Computed values

the (010) MgRhSi$_{2}$ surface (Cmcm) (film 13.4 angstroms in thickness) was studied in DFT-HSE06, where its theoretical energy gap equals 0.00 eV. Within DFT-PBEsol, the (11$\bar{2}$0) AgMnSe$_{2}$ surface (P$\bar{3}$m1) (film 3.8 angstroms in thickness) is found to have a spin polarization near E$_{F}$ of 99.15 % and a highest spin moment of any atom of 3.662 μ_B. Within r2SCAN+SOC, the (11$\bar{2}$0) BaPtZn surface (P$\bar{6}$m2) (film 8.8 angstroms in thickness) is found to have an E$_{vac}$ − E$_{F}$ of 2.77 eV. Within optB88-vdW, the (10$\bar{1}$1) BaMg$_{2}$Ag$_{2}$Ga$_{2}$ surface (R$\bar{3}$m) (film 7.8 angstroms in thickness) is found to have a theoretical energy gap of 0.00 eV. Within DFT-HSE06, the (100) HgSe surface (Pmn2$_{1}$) (film 15.8 angstroms in thickness) is found to have a mean nearest-neighbour distance of 2.571 angstrom, a z$_{max}$ − z$_{min}$ of the slab's atomic positions of 16.00 angstrom and a minimum interatomic distance of 2.562 angstrom. Within PET-OMat-S (machine-learned potential), Y$_{2}$Cd$_{2}$AlGa (Amm2) is found to have a cell volume per atom of 22.8 Å³ per atom. Within DFT-HSE06, BaPtSi$_{3}$ (I4mm) (remark: doubtful: it includes the strain energy of another functional's geometry) is found to have a formation energy per atom of -0.66 eV atom⁻¹. Within DFT (LDA), a Cu atom occupying a Cd lattice site ($\mathrm{Cu_{Cd}}$) in CdGe$_{2}$O$_{5}$ (P$\bar{1}$) (1-in-4 replacement) is found to have a total magnetic moment per cell of 1 μ_B and a highest spin moment of any atom of 0.572 μ_B. Within DFT (LDA), a neutral vacancy on the Cu sublattice ($\mathrm{V_{Cu}}$) in CoCuSnBi (P3m1) (36 atoms per supercell) is found to have an electronic DOS in a window of about ±0.4 eV centered on the Fermi energy of 0.718 states/eV per atom. A 2D sheet of HfVS$_{2}$TeSe was studied in rVV10, where its E$_{vac}$ − E$_{F}$ equals 5.44 eV. Within AM05, SrMgP$_{2}$O$_{7}$ (C2) is found to have a m$_{e}$* of 0.47 m_0. Within DSH, AlGaSe$_{3}$ (Cc) is found to have a theoretical energy gap of 3.57 eV. Within EAM (force field), Pd$_{2}$Pt$_{5}$Au$_{3}$Ag (Cm) is found to have a bulk elastic modulus of 228 GPa. Within rVV10, the (100) CaCo$_{2}$BP surface (I4mm) (film 7.2 angstroms in thickness) (remark: doubtful: it includes the strain energy of another functional's geometry) is found to have an E$_{surf}$ of 1.91 J m-2. A Si atom occupying a Ge lattice site ($\mathrm{Si_{Ge}}$) (7-fold site) in Y$_{2}$PtAl$_{6}$Ge$_{4}$ (R$\bar{3}$m) (1-in-16 replacement) was studied in BEEF-vdW, where its electronic DOS in a window of about ±0.4 eV centered on the Fermi energy equals 0.238 states/eV per atom. Within DFT-r2SCAN, the (100) Ta$_{6}$Nb surface (C2/m) (film 10.3 angstroms in thickness) is found to have an E$_{surf}$ of 2.74 J m-2. Within PBEsol+DMFT, CrRu2 (Pnma) is found to have a largest long-lived d-shell local moment in the paramagnetic state of 0.253 μ_B, a largest instantaneous d-electron local moment of 2.023 μ_B and a quasi-particle mass in units of the bare band mass of 1.279. Within DFT-r2SCAN, the (110) Sc$_{3}$AgIn$_{2}$ surface (P4/mmm) (film 7.1 angstroms in thickness) is found to have an E$_{vac}$ − E$_{F}$ of 3.88 eV. Within r2SCAN0, Ga$_{3}$Al$_{3}$N$_{5}$P (Pm) is found to have a theoretical maximum gap around the Fermi energy of 1.575 eV and a theoretical energy of the lowest unoccupied state relative to the highest occupied state of 1.575 eV. the (100) WCo$_{3}$ surface (Pmmn) (film 8.1 angstroms in thickness) was studied in DFT-PBEsol, where its electronic DOS in a window of about ±0.2 eV centered on the Fermi energy equals 1.058 states/eV per atom, its spin polarization near E$_{F}$ equals -44.59 % and its highest spin moment of any atom equals 0.925 μ_B. Within optPBE-vdW, the (001) Pd$_{7}$Cu$_{4}$In surface (P$\bar{1}$) (film 6.6 angstroms in thickness) is found to have an E$_{vac}$ − E$_{F}$ of 5.23 eV. A neutral N interstitial defect ($\mathrm{N_{i}}$) in Hf$_{2}$TiGe$_{2}$ (P4/mbm) (30 atoms per supercell) was studied in optB88-vdW, where its electronic DOS in a window of about ±0.4 eV centered on the Fermi energy equals 0.642 states/eV per atom. the (110) La$_{2}$H$_{5}$ surface (I4$_{1}$/amd) (film 7.8 angstroms in thickness) was studied in DFT-r2SCAN, where its electronic DOS in a window of about ±0.2 eV centered on the Fermi energy equals 0.219 states/eV per atom. Neutral antisite Ca on the Ga sublattice ($\mathrm{Ca_{Ga}}$) in CaV$_{2}$Ga$_{4}$ (I4/mmm) (vs. pure elements, 28 atoms/cell) was studied in DFT (LDA) (remark: doubtful: it includes the strain energy of another functional's geometry), where its E$_{f}$ equals 2.48 eV.